According to EAM (force field), WPt$_2$Ni [I$\bar{4}$m2] (remark: doubtful: it relaxed to a cell whose proportions differ from the given one's by over 8%) has a lowest q = 0 optical phonon frequency ν$_{opt}$ (minus sign if imaginary) of 79.91 cm-1.

According to PBEsol+SOC, Mg$_2$Pd$_3$Sb [P$\bar{3}$m1] has an enthalpy of formation of -0.65 eV atom⁻¹.

At the r2SCAN level, GaAl$_4$N$_5$ [I4/m] shows a conduction-band effective mass of 0.47 mₑ.

According to PET-MAD-S 1.6 (machine-learned potential), Al2AsGaInN3 [Pm, #6] has a cell volume per atom of 14.2 Å³/atom.